Computed values

compound & symmetry & system & theory & remark & result \\
\hline
elpasolite cesium sodium yttrium chloride & - & at 0.5 gigapascals & DFT (PBEsol) & - & effective mass of electrons 1.25 m_e \\
LiBiO2 & R-3m & - & DFT-LDA & - & effective mass of electrons 0.37 m_e \\
BaCaTi2O6 & P4/mmm & - & DFT (PBEsol) & - & single-crystal elastic constant C33 333.9 GPa; single-crystal elastic constant C44 89.83 GPa; Hill-averaged Poisson ratio 0.263; aggregate compressional wave velocity VP 7.907 km s⁻¹; vt (polycrystal) 4.485 km s⁻¹; Debye temperature from elastic wave velocities 648.5 K \\
orthorhombic Zr₃Ni₅Si₈ & Pmm2, #25 & at 2 gigapascals & DFT (PBE) & - & volume 13.9 A^3/atom \\
monoclinic ordered AlTe₀.₅Se₀.₂₅S₀.₂₅ & Cm, #8 & - & PBE+D3(BJ) & - & theoretical density 3.688 g/cc; mean NN distance 2.460 Å; cell parameter a 16.73 Å; unit-cell edge length b 3.867 Å; lattice parameter c 6.618 Å; β angle of the conventional unit cell 94.01 ° \\
cubic LiAg₇ & Fm-3m, #225 & - & DFT (PBEsol) & - & E_form -0.07 eV/atom \\
MnSe & R-3m & +2% biaxial strain in the (0001) plane & vdW-DF & - & net magnetic moment μ 0.00 μ_B/atom \\
Zn2SeTe & P3m1 & - & PET-OMat-S+D3(BJ) (machine-learned potential) & - & volume 25.5 A^3/atom \\
rhombohedral ordered Sc₀.₄In₀.₂Al₀.₄N & R-3m, #166 & - & DFT (PBE) & - & effective mass of electrons 0.54 m_e \\
tetragonal PbGeSi₁₄ & P-4m2, #115 & - & r2SCAN meta-GGA & - & theoretical density 3.294 g/cc; mean NN distance 2.377 Å; cell parameter a 7.834 Å; lattice parameter c 5.529 Å; mean bond length between the Pb site and its 4 nearest neighbours 2.578 Å \\
Th2N2BrCl & P21/m & -3% biaxial strain in the (001) plane & r2SCAN meta-GGA & - & effective mass of electrons 0.65 m_e \\
HfSTe & - & freestanding sheet, biaxial strain ε∥ = +2.25% & PET-MAD-S 1.6+D3(BJ) (machine-learned potential) & without LO-TO splitting & highest optical phonon frequency at Γ 292 cm^-1 \\
In2CS & P3m1 & - & DFT (PBEsol) & - & volume 20.6 A^3/atom \\
hexagonal Cs₃AuSe & P6₃/mmc, #194 & using the Cs₃AuS cell parameters & rSCAN & - & effective mass of electrons 0.58 m_e \\
CaMgAsI & Pmm2 & +2% biaxial strain in the (001) plane & DFT (PBEsol) & without LO-TO splitting & highest optical phonon frequency at Γ 326 cm^-1 \\
orthorhombic Ge₂ZrSiO₆ & Pmm2, #25 & using the Ge₂ZrTiO₆ cell parameters & r2SCAN meta-GGA & - & direction-averaged hole mass mh (harmonic mean) 0.726 m_e \\